{"formula": "YPSe3S", "sg": "P-1", "xc": "r2SCAN+rVV10", "shear modulus μ [GPa]": 11.7, "Young's modulus (Y) [GPa]": 29.2, "Poisson's ratio σ": 0.25, "mass density [g/cm3]": 4.04, "bulk modulus [GPa]": 16.3, "elastic anisotropy index Aᵁ": 3.1}
{"formula": "Mg2PdO4", "sg": "Imma", "xc": "r2SCAN", "shear modulus μ [GPa]": 63.9, "Young's modulus (Y) [GPa]": 168, "Poisson's ratio σ": 0.32, "mass density [g/cm3]": 4.77, "bulk modulus [GPa]": 152, "elastic anisotropy index Aᵁ": 0.65}
{"formula": "MgIrSn4", "sg": "I4/mcm", "xc": "r2SCAN", "shear modulus μ [GPa]": 17.4, "Young's modulus (Y) [GPa]": 48.4, "Poisson's ratio σ": 0.39, "mass density [g/cm3]": 8.56, "bulk modulus [GPa]": 72.8, "elastic anisotropy index Aᵁ": 16}
{"formula": "CoIr5", "sg": "Amm2", "xc": "r2SCAN", "shear modulus μ [GPa]": 142, "Young's modulus (Y) [GPa]": 375, "Poisson's ratio σ": 0.32, "mass density [g/cm3]": 20.4, "bulk modulus [GPa]": 341, "elastic anisotropy index Aᵁ": 0.48}
{"formula": "beta-Cu2As2O7", "experimental value": "Cu2As2O7 (monoclinic): density = 4.67 g/cm³", "xc": "r2SCAN", "shear modulus μ [GPa]": 39.6, "Young's modulus (Y) [GPa]": 103, "Poisson's ratio σ": 0.30, "mass density [g/cm3]": 4.76, "bulk modulus [GPa]": 63.0, "elastic anisotropy index Aᵁ": 3.2}
{"formula": "Zr2Ti2SbAs", "sg": "I4mm", "xc": "r2SCAN", "shear modulus μ [GPa]": 63.3, "Young's modulus (Y) [GPa]": 164, "Poisson's ratio σ": 0.29, "mass density [g/cm3]": 6.87, "bulk modulus [GPa]": 132, "elastic anisotropy index Aᵁ": 0.75}
{"formula": "Mg3Ag4Zn2", "sg": "C2/m", "xc": "r2SCAN", "shear modulus μ [GPa]": 25.7, "Young's modulus (Y) [GPa]": 69.4, "Poisson's ratio σ": 0.35, "mass density [g/cm3]": 6.90, "bulk modulus [GPa]": 78.9, "elastic anisotropy index Aᵁ": 7.5}
{"formula": "TiFeIrAl", "sg": "F-43m", "xc": "r2SCAN", "shear modulus μ [GPa]": 145, "Young's modulus (Y) [GPa]": 359, "Poisson's ratio σ": 0.24, "mass density [g/cm3]": 10.2, "bulk modulus [GPa]": 231, "elastic anisotropy index Aᵁ": 0.01}
{"formula": "TiWAs4", "sg": "Cm", "xc": "r2SCAN", "shear modulus μ [GPa]": 101, "Young's modulus (Y) [GPa]": 241, "Poisson's ratio σ": 0.20, "mass density [g/cm3]": 8.52, "bulk modulus [GPa]": 132, "elastic anisotropy index Aᵁ": 0.23}
{"formula": "Sn5O6", "sg": "P2_1/c", "xc": "r2SCAN+rVV10", "shear modulus μ [GPa]": 28.7, "Young's modulus (Y) [GPa]": 67.2, "Poisson's ratio σ": 0.17, "mass density [g/cm3]": 6.05, "bulk modulus [GPa]": 27.5, "elastic anisotropy index Aᵁ": 2.4}
{"formula": "V4CrMn5", "sg": "P4/mmm", "xc": "r2SCAN", "shear modulus μ [GPa]": 77.9, "Young's modulus (Y) [GPa]": 182, "Poisson's ratio σ": 0.17, "mass density [g/cm3]": 6.52, "bulk modulus [GPa]": 92.0, "elastic anisotropy index Aᵁ": 0.04}
{"formula": "ZrTaNb6", "sg": "Amm2", "xc": "r2SCAN", "shear modulus μ [GPa]": 27.6, "Young's modulus (Y) [GPa]": 78.3, "Poisson's ratio σ": 0.42, "mass density [g/cm3]": 9.28, "bulk modulus [GPa]": 161, "elastic anisotropy index Aᵁ": 1.4}
{"formula": "CaScS2", "sg": "R-3m", "xc": "r2SCAN", "shear modulus μ [GPa]": 57.1, "Young's modulus (Y) [GPa]": 139, "Poisson's ratio σ": 0.22, "mass density [g/cm3]": 3.10, "bulk modulus [GPa]": 81.7, "elastic anisotropy index Aᵁ": 0.57}
{"formula": "RbNdTe2", "sg": "R-3m", "xc": "r2SCAN+rVV10", "shear modulus μ [GPa]": 18.1, "Young's modulus (Y) [GPa]": 45.1, "Poisson's ratio σ": 0.25, "mass density [g/cm3]": 5.18, "bulk modulus [GPa]": 30.0, "elastic anisotropy index Aᵁ": 1.1}
{"formula": "SrGa2Si2O8", "sg": "C2/c", "xc": "r2SCAN", "shear modulus μ [GPa]": 28.0, "Young's modulus (Y) [GPa]": 75.7, "Poisson's ratio σ": 0.35, "mass density [g/cm3]": 3.74, "bulk modulus [GPa]": 83.8, "elastic anisotropy index Aᵁ": 2.3}
{"formula": "Nb2PtSn", "sg": "P4/mmm", "xc": "r2SCAN", "shear modulus μ [GPa]": 43.6, "Young's modulus (Y) [GPa]": 121, "Poisson's ratio σ": 0.39, "mass density [g/cm3]": 11.7, "bulk modulus [GPa]": 191, "elastic anisotropy index Aᵁ": 12}